C2H5(a) → CH3CH(a) + H(a) on the W(110) facet
functional: harmonic transition-state theory on optB88-vdW//rev-vdW-DF2
remark: the same calculation in rev-vdW-DF2 missed its lab check on barriers
log10 of the forward rate constant in s⁻¹ at 200 °C: 9.2
log10 of the forward rate constant in s⁻¹ at 300 °C: 9.9
log10 of the forward rate constant in s⁻¹ at 400 °C: 10.4
log₁₀(k_−1/s⁻¹), reverse step, per site with θ = 1 for each reacting adsorbate, T = 300 °C: 5.1

the reaction Mo(NH3)(CO)* → Mo(NH2)(CO)* + H* on Mo/N-terminated β-Mo2N(001)
functional: RPBE//rev-vdW-DF2
remark: this method puts whole depositions too far uphill
reaction energy for separately adsorbed reactants and products: -0.45 eV

a-TiO2 with a surface OH coverage of 4.1 per nm², reaction O-[C6H11]* + MoO2Cl2 → O-MoOCl2(O[C6H11])* at a full inhibitor layer of 3-hexyne (bound by hexyne + H* → C6H11*; 2.7 per nm²), less one molecule per cell,, 1.46 nm² periodic slab, gas held at 10 Pa
functional: transition-state theory on rev-vdW-DF2//r²SCAN+rVV10
remark: not checked against measurements; its electronic state is in doubt; one patch of a glass that a learned potential made; with estimated vibrations
common logarithm of the forward reaction rate coefficient (per second, from the adsorbed state) at 400 °C: 0.9

isolated system of one neutral titanium atom and one neutral chromium atom, lowest electronic state found, relative to the separated-atom limit
functional: scalar-relativistic PBE0
remark: not checked against measurements
interatomic potential energy U(r) at r = 1.8 Å: -0.055 eV

cubic diamond (C), substitutional antimony impurity, overall spin moment 0 μB when the defect charge is +1, 1 μB when it is 0
functional: HISS
ΔQ (+1/0): 1.30 amu^½ Å
maximum ionic displacement between the +1 and 0 charge states: 0.10 Å

Ni/Si-terminated NiSi(111) with adsorbed CH3CH(CH3)NCCH2
functional: rev-vdW-DF2
adsorption-induced change in zero-point energy: 0.08 eV
net Bader charge of the adsorbate: -1.63 e
ΔΦ upon adsorption (1 adsorbate per 1.16 nm²): -0.77 eV
maximum harmonic vibrational wavenumber of the adsorbate: 3053 cm-1

an isolated pair of neutral N and Kr atoms, lowest electronic state found, classical scattering by the repulsive part of the potential, by centre-of-mass energy
functional: scalar-relativistic CCSD(T)
remark: not checked against measurements
momentum-transfer cross section at 100 eV: 2.60 Å²
momentum-transfer cross section at 300 eV: 1.51 Å²

gaseous InH2(NHMe), name: dihydrido(methylamido)indium
functional: ωB97M-V without VV10//ωB97X-D3(BJ)
dipole moment: 0.36 D

gas-phase reaction SiCl3(CH2CH2CH3) + Si(NH2)4 → Si(NH2)3(NHSiCl2(CH2CH2CH3)) + HCl, second reactant: a molecular model of an amino group; surface modeled: silicon nitride
functional: PW6B95-D3(BJ)//ωB97X-D3(BJ)
remark: not checked against measurements
TS enthalpy at 298 K relative to separated reactants (singlet pathway, step 1 of 2): 22.9 kJ/mol

free-standing (100) slab of polar orthorhombic (Pca21) Hf0.5Zr0.5O2 with 4 cation layers, polar axis along c, alternating Hf and Zr planes, 2 H2O adsorbed per 26 Å² surface cell on each side
functional: HSE06 on r²SCAN+rVV10 geometries
remark: the same calculation in r2SCAN+rVV10 missed its lab check
E_surf (mean of both faces, relative to the crystal and free H2O at 0 K): 0.0 J/m2
energy of adsorption on the initially bare film, per H2O (negative when energetically favoured): -1.102 eV

a-Al2O3 with a surface OH coverage of 7.2 per nm², MoCl5 adsorbed on a full inhibitor layer of butylphosphonic acid (bound by BuPO3H2 + OH* → PC4H10O3* + H2O; 5.4 per nm²), slab cell with a surface area of 1.11 nm²
functional: r²SCAN+rVV10
remark: one patch of a glass that a learned potential made; the reference layer relaxed to a lower form; the slab has a lower form
nearest-neighbour distance from the molecule's Cl to inhibitor O: 2.98 Å
Mo height of the precursor above the pristine layer's top heavy atom: 0.3 Å
net charge of the adsorbed molecule by Bader charge analysis: -0.01 e

amorphous In-Ga-Zn oxide (In:Ga:Zn = 1:1:2), O atom (neighbours Ga at 1.83 Å (which has 3 O), Ga at 1.84 Å (4 O), Zn at 2.05 Å (4 O); 3.64 Å from the defect) at an O vacancy (charge +1; the missing O was bonded to 1 In, 1 Ga and 2 Zn; nearest metals Zn at 2.2 Å, Ga at 2.3 Å, In at 2.5 Å, Zn at 2.7 Å and Zn at 2.9 Å)
functional: DFT (r2SCAN)
remark: a learned potential made the glass; this form is never the stable one in HSE06
atomic s spin population ρ_s in the PAW sphere: 0.007 electrons
on-site p spin magnetisation within the PAW radius: 0.083 electrons

WF6 on unpassivated RuAl(110), molecular adsorption, coverage 1.00 nm⁻²
functional: r²SCAN+rVV10
remark: partly dissociated, with a bond stretched by over 18%; at best metastable, as a reacted form is lower in r2SCAN+rVV10
net Bader charge of the adsorbate: -2.03 e
adsorbate-induced work function change: 0.82 eV

IrSi (Pnma), isolated 1.11 nm thick (100) slab, 12-atomic-layer slab, Si-terminated on both sides, unrelaxed spacing of 1.00 Å to the subsurface Ir layer
functional: DFT (r2SCAN)
remark: this method missed its lab check on elements' work functions
WF: 4.99 eV

atomic H adlayer on Si-terminated C49-TiSi2(021) (a < c < b), lateral cell area: 1.36 nm²
functional: rev-vdW-DF2
remark: lies above a mixture of thinner and denser layers in rev-vdW-DF2
work function at a coverage of 7.4 per nm²: 4.55 eV
Bader net charge per adsorbed species (mean) at 7.4/nm²: -0.61 e

bare TiN(100), inhibitor layer of isopropanol (bound by iPrOH → C3H7O* + ½ H2), 1.78 nm² cell
functional: RPBE//r²SCAN+rVV10
remark: r2SCAN+rVV10 missed its lab check on layers' densities and losses; its electronic state is in doubt
full-layer coverage, until sites run out or further molecules gain over 1.0 eV less than the first: 3.9 molecules per nm²